KAgAu (Pmma) was studied in r2SCAN+rVV10, where its intermediate-to-maximum principal plasma frequency ratio equals 0.93, its total solar absorptance of a smooth, flat surface equals 31 %, its visible light transmittance of a film 10 nm thick equals 80 %, its plasmonic figure of merit −ε′/ε″ at 633 nm equals 5.37, its R(633 nm) equals 64 % and its variation of reflectance R with polarisation at 633 nm equals 88 points.